Simulation summary

formula; symmetry; method; result
Ba2InZrS5; Cmc21; r2SCAN+rVV10; ΔH_f -1.8 eV atom⁻¹
Rb2MnNp2Te6; C2/m; r2SCAN+rVV10; "average partial charge on rubidium by Bader partitioning 0.79 e; average partial charge on manganese by Bader partitioning 1.03 e; average partial charge on neptunium by Bader partitioning 1.66 e; average partial charge on tellurium by Bader partitioning -0.99 e"